Simulation summary

Within DFT-r2SCAN, a (30-2)-oriented monoclinic Sc2V3Si4 surface (P21/c) is found to have a workfunction of 4.00 eV.